{"formula": "gaseous BaMe2", "case": "name: dimethylbarium", "xc": "ωB97M-V//ωB97X-D3(BJ)", "Ba(6s) character of the attached electron's orbital at the anion's equilibrium geometry [%]": 60, "added-electron orbital character not attributable to occupied free-atom shells (geometry-optimized anion) [%]": 35, "root-mean-square radius of the excess electron's orbital at the optimized anion geometry [Å]": 3.9}